| formula | system | theory | remark | result |
|---|---|---|---|---|
| free-standing ZrO$_2$ slab (parent phase: polar orthorhombic Pca21, orientation: (111), cation layers: 5) | c-axis polarization, 46 Å² cell, 3 H$_2$O added to each surface, 1 H⁺ relocated from the positively poled to the negatively poled surface | r2SCAN+rVV10 | not checked against measurements | mean bond length of O bound to 3 cations (at the polarization's negative face) 2.14 Å; mean Bader charge of O bound to 3 cations (at the polarization's negative face) -1.33 e; mean bond length of O bound to 4 cations (at the polarization's negative face) 2.18 Å; mean Bader charge of O bound to 4 cations (at the polarization's negative face) -1.35 e; mean bond length of OH bound to 1 cation (at the polarization's negative face) 2.17 Å; mean Bader charge of OH bound to 1 cation (at the polarization's negative face) -0.70 e |
| free-standing Hf$_{0.5}$Zr$_{0.5}$O$_2$ slab (parent phase: polar orthorhombic Pca21, orientation: (110), cation layers: 8) | polarization along the c axis, alternating Hf/Zr layers, coverage of 1 H$_2$O per 37 Å² on each surface | r2SCAN+rVV10 | not checked against measurements | mean bond length of O bound to 3 cations (at the surface) 2.10 Å; mean Bader charge of O bound to 3 cations (at the surface) -1.31 e; mean bond length of OH bound to 1 cation (at the surface) 2.01 Å; mean Bader charge of OH bound to 1 cation (at the surface) -0.69 e; mean bond length of OH bound to 2 cations (at the surface) 2.20 Å; mean Bader charge of OH bound to 2 cations (at the surface) -0.70 e |
| a free-standing (011) film of 8 cation layers cut from antipolar orthorhombic (Pbca) HfO2 | indexed on a 10.0 × 5.2 × 5.0 Å cell, with 3 H2O taken up on each face per 72 Å² cell | r2SCAN+rVV10 | not checked against measurements | mean bond length of O bound to 3 cations (at the surface) 2.12 Å; mean Bader charge of O bound to 3 cations (at the surface) -1.31 e; mean bond length of OH bound to 1 cation (at the surface) 1.98 Å; mean Bader charge of OH bound to 1 cation (at the surface) -0.66 e; mean bond length of OH bound to 2 cations (at the surface) 2.16 Å; mean Bader charge of OH bound to 2 cations (at the surface) -0.68 e |
| substrate-free alpha-Ga$_2$O$_3$ film (R$\bar{3}$c corundum) with (0001) orientation and 5 layers of cations | indices based on a 5.0 × 5.0 × 13.4 Å unit cell, bare surfaces | r2SCAN+rVV10 | not checked against measurements | mean bond length of O bound to 3 cations (at the surface) 1.89 Å; mean Bader charge of O bound to 3 cations (at the surface) -1.26 e |
| a free-standing (11-20) film of 6 cation layers cut from α (corundum, R-3c) Al2O3 | indexed on a 4.8 × 4.8 × 13.0 Å cell, with 2 × (O replaced by 2 F) on each face per 36 Å² cell | r2SCAN+rVV10 | not checked against measurements | mean bond length of O bound to 3 cations (at the surface) 1.82 Å; mean Bader charge of O bound to 3 cations (at the surface) -1.63 e; mean bond length of O bound to 4 cations (at the surface) 1.92 Å; mean Bader charge of O bound to 4 cations (at the surface) -1.67 e |
| a free-standing (0001) film of 4 cation layers cut from hexagonal (P-3m1) La2O3 | indexed on a 3.9 × 3.9 × 6.1 Å cell, 2×2 cell, with 3 H2O taken up on each face per 53 Å² cell | r2SCAN+rVV10 | not checked against measurements; the film left that phase as it relaxed, and what it became depends on the search; the phase may yet survive in DFT | mean bond length of O bound to 3 cations (at the surface) 2.33 Å; mean Bader charge of O bound to 3 cations (at the surface) -1.34 e; mean bond length of O bound to 4 cations (at the surface) 2.47 Å; mean Bader charge of O bound to 4 cations (at the surface) -1.36 e; mean bond length of OH bound to 3 cations (at the surface) 2.65 Å; mean Bader charge of OH bound to 3 cations (at the surface) -0.79 e |
| free-standing wurtzite (P6_3mc) GaN(0001) slab with 4 cation layers | 2×2 slab, positive and negative faces covered with OH⁻ and H⁺, respectively, at 3 per 35 Å² each | r2SCAN+rVV10 | not checked against measurements | mean bond length of O bound to 3 cations (at the polarization's positive face) 1.99 Å; mean Bader charge of O bound to 3 cations (at the polarization's positive face) -1.30 e; mean bond length of O bound to 4 cations (at the polarization's positive face) 2.06 Å; mean Bader charge of O bound to 4 cations (at the polarization's positive face) -1.32 e |
| 6-cation-layer rutile (P42/mnm) SnO$_2$(100) slab in vacuum | 2×1 cell of area 30 Å², 2 O on each side replaced one-for-one with NH | r2SCAN+rVV10 | not checked against measurements; sensitive to the arrangement of H | mean bond length of O bound to 3 cations (at the face with the higher vacuum level) 2.11 Å; mean Bader charge of O bound to 3 cations (at the face with the higher vacuum level) -1.30 e |
| free-standing wurtzite (P6_3mc) ZnO(0001) slab with 3 cation layers | 2×2 slab, positive and negative faces covered with OH⁻ and H⁺, respectively, at 2 per 36 Å² each | r2SCAN+rVV10 | not checked against measurements | mean bond length of O bound to 3 cations (at the polarization's negative face) 1.90 Å; mean Bader charge of O bound to 3 cations (at the polarization's negative face) -1.25 e; mean bond length of OH bound to 3 cations (at the polarization's negative face) 2.05 Å; mean Bader charge of OH bound to 3 cations (at the polarization's negative face) -0.65 e |
| free-standing wurtzite (P6_3mc) AlN(0001) slab with 7 cation layers | 2×2 slab, positive and negative faces covered with OH⁻ and H⁺, respectively, at 3 per 33 Å² each | r2SCAN+rVV10 | not checked against measurements | mean bond length of O bound to 3 cations (at the polarization's positive face) 1.90 Å; mean Bader charge of O bound to 3 cations (at the polarization's positive face) -1.69 e |